crystal	space group	system	theory	γ<sub>surf</sub> [J/m^2]
(11-20)-oriented WHfN<sub>2</sub> surface	P-6m2, no. 187	thickness t = 3.7 Å	DFT (PBE)	1.31